Within HSE06, S on C's site next to vanadium (V, which isn't a vacancy) on Si's site in 4H-SiC (space group P63mc) (4H polytype, charge 0, spin 3/2, on the quasi-cubic site of C and the quasi-cubic site of Si, about Cs symmetry, nucleus: C with 3 Si at 1.81 to 1.83 Å and 1 V at 2.02 Å, 2.02 Å from the atom with the most spin) is found to have a principal ¹³C hyperfine coupling constant of smallest magnitude of -7.64 MHz, a ¹³C hyperfine tensor eigenvalue with the second-largest absolute value of -9.21 MHz, a largest-magnitude principal component of the carbon-13 HFC tensor of -11.2 MHz and a core-polarization contribution to the ¹³C isotropic hyperfine coupling constant of 1.02 MHz.

Within HSE06, a substitutional Be dopant complexed with an interstitial H atom ($\mathrm{Be_{C}}$–$\mathrm{H_{i}}$) in diamond (C) (charge 0, spin 1/2, about Cs symmetry, nucleus: C with 3 C at 1.50 to 1.52 Å and 1 Be at 1.58 Å, 2.74 Å from the atom with the most spin, mean of 2 alike) (remark: probably depends on the cell's size) is found to have a principal ¹³C hyperfine coupling constant of smallest magnitude of 0.17 MHz, a ¹³C hyperfine tensor eigenvalue with the second-largest absolute value of 0.43 MHz, a largest-magnitude principal component of the carbon-13 HFC tensor of 17.5 MHz and a core-polarization contribution to the ¹³C isotropic hyperfine coupling constant of -5.96 MHz.